Fe6B3N2 (R-3m) (at 6 GPa) was studied in GGA-PBEsol, where its mean atomic volume equals 9 A^3/atom. Within PET-OMat-S (machine-learned potential), Cu4ZnAl (P-1) is found to have a G_VRH of 40.04 GPa, a Young's modulus (Voigt–Reuss–Hill average) of 108.4 GPa, a Poisson's ratio from the Hill-averaged bulk and shear moduli of 0.354, a polycrystalline longitudinal elastic wave velocity v_l of 4.823 km/s, an isotropic aggregate V_S of 2.294 km/s and a θ_D^el of 330.1 K. PdRu6Sn4 (P3m1) was studied in AM05+SOC, where its density of states within about 0.4 eV of the Fermi energy equals 1.008 states/eV per atom, its largest local magnetic moment (spin contribution) equals 0.072 μB and its largest single-atom μ_orb (magnitude) equals 0.002 μB. Within SOGGA, Sn3Ge5S8 (Cm) (Cm order with 25% unlike pairs) (remark: doubtful: it includes the strain energy of another functional's geometry) is found to have an E_f of -0.3 eV atom⁻¹. Within MACE-MPA-0 (machine-learned potential), CaAl2ZrO6 (P4/mmm) is found to have an E_f of -3.0 eV atom⁻¹. NbSn2Te3SSe2 (Cm) was studied in optB88-vdW, where its mean atomic volume equals 29 A^3/atom. Within r²SCAN, CoPt2Zn (P4mm) is found to have a density of states within about 0.2 eV of the Fermi energy of 0.443 states/eV per atom, an average band velocity magnitude at E_F of 5.800 10⁵ m/s, a spin polarization near the Fermi level of -22.28 %, a largest local magnetic moment (spin contribution) of 1.957 μB and an orbital moment of the most magnetic element of 0.078 μB. Within HSE, Mg4Sn3S7 (Imm2) (at 1.5 GPa) is found to have a maximum first-shell bond length around magnesium of 2.757 Å and a dilatation ΔV/V of -2.322 %. Within HSE06+D3(BJ), Ga7AlTe8 (P3m1) is found to have an E_f of -0.4 eV atom⁻¹. Within GGA-PBEsol, Zr4C (Pm-3m) is found to have a calculated bandgap energy of 0.0 eV. zircon-type lutetium orthovanadate (I41/amd) was studied in GGA-PBEsol, where its E_f equals -3.1 eV atom⁻¹. Mg2Hg3Te5 (I-4m2) (+1.6% biaxial strain in the (001) plane, other dimensions held) was studied in r²SCAN, where its hole effective mass (harmonic mean over directions) equals 0.168 m0, its energy relative to the unstrained structure equals 4.512 meV per atom and its mean biaxial stress (tension positive) equals 1.263 GPa. Cs3Rb2AuSbP (R3m) was studied in mBJ, where its electron effective mass m* equals 0.62 m0. Within GGA-PBEsol, CdI3 (C2) is found to have an E_f of -0.7 eV atom⁻¹. Within vdW-DF, Li3WO3H3 (R3) is found to have a G_VRH of 18.28 GPa, a Young's modulus (Voigt–Reuss–Hill average) of 48.18 GPa, a c11 of 96.63 GPa, a c12 of 35.65 GPa and a c13 of 18.38 GPa. Sn9Ge3Si8 (C2) (+2% uniaxial strain along [001]) was studied in PBEsol+D3, where its calculated bandgap energy equals 0.0 eV.